[r2SCAN+rVV10] Y4GaSbTe2 (P2/m): partial DOS of Y 4d states at EF per eV and Y atom = 0.33, partial DOS of Ga 4s states at EF per eV and Ga atom = 0.001, partial DOS of Ga 4p states at EF per eV and Ga atom = 0.47, partial DOS of Sb 5s states at EF per eV and Sb atom = 0.001, partial DOS of Sb 5p states at EF per eV and Sb atom = 0.060, partial DOS of Te 5s states at EF per eV and Te atom = 0.001
[DFT (r2SCAN)] LaAl11 (I41/amd): partial DOS of La 5d states at EF per eV and La atom = 0.72, partial DOS of La 4f states at EF per eV and La atom = 0.17, partial DOS of Al 3p states at EF per eV and Al atom = 0.26